Computed values

Ru(0001), with a full layer of H in fcc hollows, surface Ru atom (bonded to 2 H and 9 Ru, and to Sn of the adsorbate; 0.1 Å above the adsorbate-free surface's top heavy atom) beside reacted Sn(NMe2)4 (split into C6H18N3Sn (on Ru) and C2H7N (with H from the slab, with no bond to the surface)), coverage 0.99 per nm² by r2SCAN on r2SCAN+rVV10 geometries (remark: other products may be lower) -> Bader charge of Ru (ground state) -0.01 e, Bader charge of Ru (with the core hole, counting its charge) -0.31 e